First-principles data

An N atom (bonded to 2 C and Zr; accepting an H bond from O; one of 4 alike) of intact adsorbed Zr(NMe2)4 on (0001) face of SiC (4H polytype) bearing one OH per uppermost Si atom (adsorbate coverage of 1.02 per nm²) was studied in PBEsol ΔSCF on r2SCAN+rVV10 geometries (remark: its lab check passed, but had no case like this; an idealized termination; at best metastable, as a reacted form is lower), where its core-level N 1s binding energy (from the vacuum level of the adsorbate-free surface, calibrated to one measured line) equals 402.80 eV.
Within r2SCAN, an O atom (bonded to 3 In and 1 Zn; 3.56 Å from the defect) at an O vacancy (charge +2; the missing O was bonded to 4 Zn; nearest metals Zn at 2.5 Å, Zn at 2.6 Å, Zn at 2.6 Å, Zn at 2.9 Å and Zn at 3.0 Å) in amorphous multicomponent oxide with In, Ga and Zn cations in a mole ratio of 5:1:6 (remark: not checked against measurements; a learned potential made the glass; without the cell's charged background, about 0.2 eV higher per unit of positive charge; with the core hole its sign may differ) is found to have an initial-state O 1s binding-energy shift (relative to its element's mean in the defect-free film) of 0.20 eV and an initial-state O 1s binding-energy shift (relative to the same atom without the defect) of -0.10 eV.